First-principles data

crystal, space group, case, method, remark, result
the gas-phase reaction WF6 + Si(OH)(NH2)3 → W(OSi(NH2)3)F5 + HF, -, second reactant: a molecular model of a silanol on nitride; surface modeled: silicon nitride, ωB97X-D3(BJ), -, "length of the reacting W–F bond in the first reactant 1.84 Å; W-F Mayer BO (reacting bond, reactant 1) 1.09; W partial charge in the first reactant (Hirshfeld scheme) 0.99 e; H–O interatomic distance for the bond undergoing reaction in the second reactant 0.96 Å; H-O Mayer BO (reacting bond, reactant 2) 0.94"
H loss from CH3C(CH2)CH3* to give CH3C(CH2)CH2* and H* on the N-terminated (10-11) facet of epsilon-TaN, -, -, r²SCAN+rVV10//rev-vdW-DF2, the same calculation in rev-vdW-DF2 missed its lab check, activation energy from the adsorbed reactant 0.68 eV; transition-state energy relative to the gas-phase reactant -1.54 eV
interstitially dissolved S in the subsurface region of NiAl(110) terminated by Al and Ni, -, "1.4 sulfur atoms per nm², in the most stable of the sites lying 2.15 to 4.3 Å under the surface", BEEF-vdW on rescaled rev-vdW-DF2 geometries, "the same calculation in rev-vdW-DF2 missed its lab check on pure metals; a whole plane shifted sideways, so it may depend on the slab's size; metastable, as a structure with a displaced host atom lies lower", S absorption energy relative to H2S(g) − H2(g) (negative if exothermic) 3.28 eV; energy difference ΔE with respect to S at the surface adsorption site 4.80 eV
the reaction Ni(CH2CHCH2)(Cp)* → Ni(CH2CCH2)(Cp)* + H* on Si-terminated NiSi2(111), -, -, optB88-vdW//rev-vdW-DF2, this method puts whole depositions too far uphill, ΔE_rxn (species adsorbed separately) -0.45 eV
a-Si3N4 surface bearing 4.3 NH2 groups and 4.3 NH groups per nm², -, "reaction RuCpEt(CO)2 → Ru(C5H5)Et(CO)* + CO (RuCpEt(CO)2 = dicarbonyl(cyclopentadienyl)(ethyl)ruthenium) at a full inhibitor layer of acetylacetone (enol) (bound by Hacac + NH2* → C5H7O2* + NH3; 3.4 per nm²), less one molecule per cell,, 1.16 nm² supercell", optB88-vdW//r²SCAN+rVV10, not checked against measurements; its edge-sharing tetrahedra may be unusually reactive; one patch of a glass that a learned potential made; the slab has a lower form, reaction energy from the separated reactants to the adsorbed products 1.88 eV; overall energy change of reaction from isolated reactants to isolated products 1.98 eV
"Ge_Si in MoSi2(112) (tetragonal phase, Si termination, depth 4.4 Å)", -, -, RPBE on rescaled rev-vdW-DF2 geometries, the same calculation in rev-vdW-DF2 missed its lab check on pure metals, "substitution energy E_sub (Ge on the Si site, elemental solid reference states) 0.66 eV"
the reaction SiHCl* → SiH* + Cl* on Ni(111), -, -, harmonic transition-state theory on RPBE//rev-vdW-DF2, -, "log10 k_fwd (s⁻¹) at 200 °C 10.2; log10 k_fwd (s⁻¹) at 300 °C 10.6; log10 k_fwd (s⁻¹) at 400 °C 10.8; log₁₀(k_−1/s⁻¹), reverse step, per site with θ = 1 for each reacting adsorbate, T = 300 °C 8.6"
unpassivated W(110) surface, -, "reaction SiMe3* → SiMe2* + Me* (further dissociation; following SiMe3(NMe2) → SiMe3* + NMe2*; the grafted Si is bonded to three W of the surface), 1.13 nm² surface cell", transition-state theory on rev-vdW-DF2//r²SCAN+rVV10, not checked against measurements, "decadic logarithm of the kinetic constant for passing over the barrier, k in s⁻¹, at 100 °C 6.9; decadic logarithm of the kinetic constant for passing over the barrier, k in s⁻¹, at 200 °C 8.2; decadic logarithm of the kinetic constant for passing over the barrier, k in s⁻¹, at 300 °C 9.0; decadic logarithm of the kinetic constant for passing over the barrier, k in s⁻¹, at 400 °C 9.6"
polar orthorhombic (Pca21) Hf0.5Zr0.5O2 with Y on 12.5% of the cation sites and compensating vacancies on 3.12% of the O sites, -, "stress-free, one quasi-random Hf14Zr14Y4O62 cell, lowest unconstrained path found for polarization reversal in 32 formula units", HSE06 on r²SCAN+rVV10 geometries, not checked against measurements, ferroelectric switching barrier 66.8 meV per formula unit
Al7GaN8, #8, "point defect Ti_Ga, ordered alloy, chemical potentials referenced to the elemental phases", rev-vdW-DF2 with HSE06 band edges, not checked against measurements, formation energy (EF = Eg/2) -1.53 eV; equilibrium charge state for a mid-gap Fermi level 1 e
an adlayer of atomic O on Si-terminated TiSi(210) (axes b < c < a), -, 0.97 nm² cell, rev-vdW-DF2, "the surface itself rearranges; at best metastable in rev-vdW-DF2; lies above a mixture of thinner and denser layers in rev-vdW-DF2; may be far too high, as forms that rebuild the surface were set aside", WF at 17.4 per nm² 5.62 eV; average Bader charge per adsorbate at a coverage of 17.4 nm⁻² -1.40 e
amorphous SiO2 with 4.1 × 10¹⁴ OH groups/cm², -, "reaction O-H* + SiH2I2 → O-SiHI2* + H2 (first ligand exchange), 1.45 nm² supercell", HSE06-D3(BJ)//r²SCAN+rVV10 with a ωB97M-V cluster correction, r2SCAN+rVV10 missed its lab check on barriers; a lower path may exist; one patch of a glass that a learned potential made, "activation energy from the adsorbed state 1.66 eV; transition-state energy relative to the separated reactants 0.72 eV; reverse activation energy relative to the adsorbed products 2.11 eV; overall barrier Eb (biggest climb from any state to a downstream state, up to and including desorption) 1.66 eV"
transition state for diffusion of P into the Al-terminated γ-TiAl(110) surface, -, "indices of the four-atom cell, 1.5 P atoms/nm², between its most stable site on the surface and that up to 2.15 Å deep", rev-vdW-DF2, the saddle leads to a state with a displaced host atom, P height above the topmost atoms of the clean surface -0.52 Å; P–Ti NN distance 2.38 Å; P–Al NN distance 2.44 Å; Bader charge of the phosphorus atom -1.73 e
zirconium–bismuth neutral-atom pair in isolation, -, "head-on impact, CM-frame energies, lowest electronic state obtained", scalar-relativistic r²SCAN, not checked against measurements, minimum internuclear distance at a collision energy of 300 eV 1.000 Å; minimum internuclear distance at a collision energy of 1000 eV 0.745 Å; minimum internuclear distance at a collision energy of 3000 eV 0.541 Å
SiH3SiHSiH3 adsorbed on Si-terminated C54-TiSi2(111) precovered with 10.3 Cl per nm², -, 1.36 nm² cell, r²SCAN+rVV10//rev-vdW-DF2, "the same calculation in rev-vdW-DF2 missed its lab check on clean surfaces; the surface itself rearranges; the layer rearranges into a higher form than its reference, and a lower one may exist; an adsorbed state may be short-lived; the layer has a lower arrangement that the search missed; may include a further rebuilding of the surface", reaction energy of formation from gaseous SiH4 and gaseous H2 0.43 eV; coverage-induced change in adsorption energy from the clean surface (positive if weaker) 1.10 eV
the gas-phase dissociation SbMe2(SMe) → SbMe2 + SMe, -, -, r²SCAN-D4//ωB97X-D3(BJ), not checked against measurements, bond dissociation energy at 0 K 2.45 eV
bare (100) face of TiN, -, "C atom (bonded to H, 2 C and Ru, and to Ti of the surface) of intact adsorbed (benzene)(1,3-cyclohexadiene)ruthenium, areal coverage of 0.86 per square nanometer", r²SCAN ΔSCF on r²SCAN+rVV10 geometries, "not checked against measurements; partly dissociated, with a bond stretched by over 18%", "core-level C 1s binding-energy shift (relative to C bonded to H, 2 C and Ru in gaseous Ru(C6H6)(chd), 1.42, 1.43 and 2.13 Å from its heavy neighbours, after adding the adsorbate-free surface's work function) -1.97 eV; initial-state part of the C 1s shift (relative to C bonded to H, 2 C and Ru in gaseous Ru(C6H6)(chd), 1.42, 1.43 and 2.13 Å from its heavy neighbours, after adding the adsorbate-free surface's work function) 0.18 eV; final-state (screening) part of the C 1s shift (relative to C bonded to H, 2 C and Ru in gaseous Ru(C6H6)(chd), 1.42, 1.43 and 2.13 Å from its heavy neighbours, after adding the adsorbate-free surface's work function) -2.15 eV"
zirconium substituting for tungsten next to one hydrogen adatom in free-standing monolayer 2H-WS2, -, -, r²SCAN+rVV10, the same atoms are lower as another defect; not checked against measurements, association energy for neutral pair from neutral constituents (energy cost of separating the pair) 1.57 eV
capture of a free electron by vapor-phase RhCl2(NH2) with dissociation to RhCl2⁻ + NH2, -, -, CCSD(T)//ωB97X-D3(BJ), not checked against measurements; some of this molecule's thresholds have a large triples correction; a ground state's spin is unsure, thermochemical threshold at 0 K -1.06 eV
"solid Ga(C9H19N)(C3HF6O)3 (C9H19N has SMILES CC1(C)CCCC(C)(C)N1, C3HF6O has SMILES [O-]C(C(F)(F)F)C(F)(F)F)", -, "molecular crystal, space group P21/c, 4 formula units per primitive cell, hypothetical packing copied from the In analogue", r²SCAN+rVV10//rev-vdW-DF2, the same calculation in rev-vdW-DF2 missed its lab check on differences between like compounds, "ΔE_sub (static, no vibrations) 158.2 kJ mol⁻¹; enthalpy of sublimation at 298 K, estimated as the static sublimation energy minus 2RT 153.3 kJ mol⁻¹"
slab of Pca2_1 ZrO2(111) in contact on both sides with the V face of short-circuited VN(111) electrodes, -, "d = 6 cation planes, B1-phase VN strained to be commensurate with the film, one domain, abrupt junctions, P referred to the cubic fluorite parent phase", HSE06 band edges on the r²SCAN+rVV10 line-up, this method missed its lab check; the electrode is strained by up to 6.5%; an electrode reconstructed; the film became distorted at an interface, electron Schottky barrier height with polarization pointing away from the interface 1.12 eV; electron Schottky barrier height with polarization pointing toward the interface 1.43 eV; hole barrier height for polarization directed away from the interface 4.39 eV; depth of the valence-band maximum below the electrode Fermi level (P toward the interface) 4.08 eV
F occupying the oxygen site in a-InGaZnO4 cooled from the melt at 270 K/ps, -, "parent site O, CN = 3: Zn (1.93 Å), In (2.06 Å), In (2.13 Å)", r2SCAN, a learned potential made the glass; not checked against measurements; one site in one model, "energy change on filling the oxygen vacancy from ½F2 (charge 0 before and +1 after, Fermi level at the conduction band edge, negative if favourable) -5.15 eV; energy change on filling the oxygen vacancy from ½F2 (charge +2 before and +1 after, Fermi level at the conduction band edge, negative if favourable) -4.50 eV"
"Si(111), with one H on each top Si atom", -, "etch step (*Si)Si(OH)3 → *Si(OH) + Si(OH)2(g) (Si(OH)2 leaving), 1.15 nm² cell", r²SCAN+rVV10, -, zero-point correction to the reaction energy (to the separated products) -0.07 eV
amorphous In-Ga-Zn oxide (In:Ga:Zn = 1:4:1), -, "O atom (bonded to 3 Ga; 3.17 Å from the defect) at an O vacancy holding one H (charge -1; as H on metal; the missing O was bonded to 3 Ga; nearest metals Ga at 1.5 Å, Ga at 1.6 Å, Ga at 2.1 Å, Ga at 2.7 Å and Ga at 3.4 Å)", r2SCAN, "not checked against measurements; a learned potential made the glass; metals trap two of the electrons, and in HSE06 such forms are almost never as stable as charge +1; without the cell's charged background, about 0.2 eV higher per unit of positive charge; with the core hole its sign may differ", initial-state O 1s binding energy relative to the average for oxygen in the defect-free film 0.21 eV; initial-state oxygen 1s core-electron binding energy minus that of the same atom without the defect -0.01 eV